Calculated properties

Calculations on the (11-20) surface of Al₃CuCo (R3m, #160) (t_film = 6.8 Å) with DFT-PBEsol yield a surface energy of 1.4 J/m².
Calculations on the (110) surface of V8Co (I4/mmm) (12.3 Å film) with DFT-r2SCAN yield a surface energy of 2.9 J/m².
With DFT-r2SCAN, we obtain for the (010) surface of GeS2 (Fdd2) (9.4 Å film) a surface energy of 0.3 J/m².
With MEAM (force field), we obtain for the (10-10) surface of Ni₇Ti₅ (P-3m1, #164) (t_film = 8.2 Å) a surface energy of 2.5 J/m².